Calculations on the reactant complex of the gas-phase protolysis Ru(Me-amd)2(CO)2 + N2H4 → Ru(Me-amd)(NH2NH)(CO)2 + HMe-amd (singlet; HMe-amd: N,N'-dimethylacetamidine, Me-amd: N,N'-dimethylacetamidinate) with ωB97X-D3(BJ) yield a r_Ru–N (bond cleaved in the reaction) of 2.11 Å, a Mayer bond order of the Ru–N bond broken in the reaction of 0.56, a r_H–N (bond cleaved in the reaction) of 1.04 Å, a Mayer bond order of the H–N bond broken in the reaction of 0.88, a Ru-N bond distance (bond that forms during the reaction) of 2.13 Å and a MBO(Ru–N) for the bond formed during the reaction of 0.53.